First-principles data

At the r²SCAN+U level, Ba2Sr2Y2Cu6O13 (Fmm2) shows a quadrupole coupling size (Sr) of 38.6 MHz, a highest NQR line (Sr) of 6.07 MHz, a field gradient Vzz (Y) of -3.43 ×10²¹ V/m² and a field gradient's asymmetry (Y) of 0.16.